Simulation summary

Crystal, Case, Functional, Remark, "E_rel (q = +1, from the q = 0 geometry) [eV]"
β-Si₃N₄, "S_N, 3-coordinate N site, mean N–Si bond length 1.73 Å, spin-only moments 0 μB (charge +1) and 1 μB (charge 0)", DFT (r2SCAN), one charge is never the lowest (negative U); such values missed their lab check, 2.65